Simulation summary

Ni3Sn-type Ni3In, P = 16 GPa / r2SCAN+rVV10 / magnetic moment: 0.20 μB per atom